## orthorhombic TaWRu3 (space group Cmcm)
PET-MAD-S 1.6 (machine-learned potential) results
remark: without LO-TO splitting
top zone-centre optical mode: 250 cm-1